Calculations on Br5 Tl2 V1 [Cmcm, #63] with r2SCAN+U+rVV10 yield a dNN(V–Br) of 2.51 Å and a dNN(Tl–Br) of 3.28 Å.
Calculations on Al1 In1 Ni4 Zr2 [P-3m1, #164] with r²SCAN yield an absolute value of the nuclear quadrupole coupling constant of indium of 354 MHz, a highest In NQR frequency of 58.9 MHz, an Al-site Vzz of 3.96 ×10²¹ V/m², an Al-site field-gradient asymmetry parameter of 0.00, an absolute value of the nuclear quadrupole coupling constant of aluminum of 14.0 MHz and a highest Al NQR frequency of 4.21 MHz.
With r²SCAN, we obtain for YPd6Sb4 [P-6m2] a total DOS at the Fermi energy calculated with SOC of 0.36 per eV per atom.
Calculations on Pb2 Rb2 Se6 U1 [C2/m, #12] with r2SCAN+rVV10 yield a dNN(U–Se) of 2.69 Å, a dNN(Pb–Se) of 3.02 Å and a dNN(Rb–Se) of 3.41 Å.